AsCd₂I (P3m1, trigonal), 2D slab, thickness 1 layer
functional: PBE+D3(BJ)
electron affinity: 3.87 eV

Ge₃PbSSeTe₂ (Pm, monoclinic)
functional: HSE06@PBE
calculated band gap: 0.54 eV